Calculated properties

[r²SCAN] C15 Ir₂Lu: avg. imaginary dielectric constant from band-to-band transitions (800–2500 nm) = 61.5, volume-normalized absorption cross-section of a small spherical particle in water, averaged over λ = 700–1350 nm = 3.3 μm² per μm³, volume-normalized absorption cross-section of a small spherical particle in water, averaged over λ = 400–700 nm = 11.0 μm² per μm³
[r²SCAN] InZrSe2 (P-3m1): avg. imaginary dielectric constant from band-to-band transitions (800–2500 nm) = 11.2, volume-normalized absorption cross-section of a small spherical particle in water, averaged over λ = 700–1350 nm = 11.7 μm² per μm³, volume-normalized absorption cross-section of a small spherical particle in water, averaged over λ = 400–700 nm = 15.2 μm² per μm³